Calculated properties

Crystal; Space group; System; Functional; Remark; D(E) averaged from about 0.4 eV below to about 0.4 eV above E_F [states/eV per atom]; Pair interaction energy (negative = attractive) [eV]
silver palladium copper boride AgPd11Cu4B2; No. 6; pair in the far arrangement; r2SCAN; doubtful: the cells may differ in a second way, such as a distortion that only some of them made, so their differences needn't come from the stated change; 0.397; -0.029